Simulation summary

Task: estimate the PBEsol+DMFT result for triclinic CuS2C2O6F6 (P-1) (-1.5% axial strain along [010] at fixed cross-section).
Answer: largest lasting moment of a d shell in the paramagnet 0.952 μB and largest instantaneous moment of a d shell 0.982 μB

Task: estimate the vdW-DF-C09 result for cubic RhPdIn2 (Fm-3m) (remark: doubtful).
Answer: density of states within about 0.4 eV of the Fermi level 0.554 states/eV per atom

Task: estimate the hybrid DFT (HSE06) result for orthorhombic Hg9Li (Pmmm).
Answer: formation energy -0.1 eV per atom

Task: estimate the MACE-MPA-0 (machine-learned potential) result for Ti3Rh2Cu2Al (Pmm2) (+2.4% biaxial strain in the (001) plane).
Answer: volume 15 Å³ per atom

Task: estimate the hybrid DFT (HSE06) result for MgCu2GeSe4 (I-4).
Answer: calculated band gap 1.3 eV

Task: estimate the AM05+SOC result for orthorhombic PbSnTe2 (Pmm2) (remark: doubtful: it includes the strain energy of another functional's geometry).
Answer: formation energy -0.3 eV per atom

Q: What does OFR2 give for Fe3CoNi4 (P4/mmm)?
A: The density of states within about 0.2 eV of the Fermi level is 0.648 states/eV per atom, the spin polarisation near the Fermi level is -48.70 % and the largest spin moment on one atom is 2.665 μB.

Task: estimate the MACE-MPA-0 (machine-learned potential) result for rock-salt ScN (Fm-3m) (+0.5% biaxial strain in the (001) plane).
Answer: energy relative to the unstrained cell 0.755 meV/atom and mean in-plane stress, positive in tension 2.080 GPa

Q: What does DFT (r2SCAN) give for monoclinic C2N4O4Te3 (C2/c) (remark: doubtful: it includes the strain energy of another functional's geometry)?
A: The formation energy is 0.4 eV per atom.

Q: What does HSE06+D3 give for monoclinic Bi2Sb4SeTe8 (Cm) (under biaxial strain of +2.4% in the (001) plane)?
A: The lattice constant a is 22.77 Å, the lattice constant b is 4.378 Å, the lattice constant c is 11.19 Å, the density is 6.702 g/cm³, the mean distance to the nearest neighbour is 2.988 Å and the shortest distance from Sb to its first shell of neighbours is 2.718 Å.

Q: What does SevenNet-0 (machine-learned potential) give for tetragonal Ag4In3SbO4S4 (I4mm)?
A: The formation energy is -0.6 eV per atom.

Q: What does hybrid DFT (HSE06) give for orthorhombic Pt3ZnPbSb (Amm2)?
A: The calculated band gap is 0.0 eV.

Task: estimate the PET-MAD-S 1.6 (machine-learned potential) result for monoclinic Na2ScPSe2S2 (P2/m).
Answer: volume 21 Å³ per atom

Task: estimate the hybrid DFT (HSE06) result for CdGd3O (R-3m) (-3% uniaxial strain along [0001]).
Answer: calculated band gap 0.0 eV

Task: estimate the DFT (PBEsol) result for orthorhombic VFeCoPd (Pmmm) (remark: doubtful).
Answer: formation energy -0.1 eV per atom

Task: estimate the hybrid DFT (HSE06) result for tetragonal Ag5Zn2 (I4/mmm).
Answer: density of states within about 0.2 eV of the Fermi level 0.223 states/eV per atom

Task: estimate the hybrid DFT (HSE06) result for orthorhombic tungsten silicide (Pnma).
Answer: density of states within about 0.4 eV of the Fermi level 0.068 states/eV per atom

Q: What does DFT (LDA) give for tetragonal CaCoNiGe2 (I-4m2)?
A: The density of states within about 0.2 eV of the Fermi level is 0.786 states/eV per atom, the largest spin moment on one atom is 0.000 μB and the spin polarisation near the Fermi level is 2.34 %.

Q: What does DFT (r2SCAN) give for monoclinic Hf4CoSe8 (C2/m)?
A: The mean distance from the Hf site to its 6 nearest neighbours is 2.680 Å.

Task: estimate the MACE-MPA-0 (machine-learned potential) result for rhombohedral KBiZr2O6 (R3).
Answer: bulk modulus 95 GPa

Task: estimate the DFT (PBEsol) result for In3B5P6As2 (R3m).
Answer: density of states within about 0.4 eV of the Fermi level 0.215 states/eV per atom

Task: estimate the vdW-DF-cx result for monoclinic Na2ScBiSe2S2 (P2/m) (under biaxial strain of +1% in the (001) plane) (remark: doubtful).
Answer: electron effective mass 0.78 electron masses

Q: What does HSE06+D3(BJ) give for monoclinic TiPtO4 (C2/m)?
A: The calculated band gap is 2.8 eV.

Q: What does WC give for orthorhombic BAlPSb (I2_12_12_1) (remark: doubtful: it includes the strain energy of another functional's geometry)?
A: The energy relative to the P-4m2 order is -32.09 meV/atom.